[r2SCAN] orthorhombic HfZrCo₂Zn (space group #44): lowest zone-centre optic mode frequency (negative when imaginary) = 129.0 1/cm
[r2SCAN] monoclinic Cu₂Al₂SeS₃ (space group #5), -1% uniaxial strain along [010]: lowest zone-centre optic mode frequency (negative when imaginary) = 74.85 1/cm
[PBEsol] monoclinic K₂SnHfSe₄ (space group #10): lowest zone-centre optic mode frequency (negative when imaginary) = 55.52 1/cm
[HSE06] tetragonal ScZr₂MgN (space group #123), +0.8% biaxial strain in the (001) plane: lowest zone-centre optic mode frequency (negative when imaginary) = 187.7 1/cm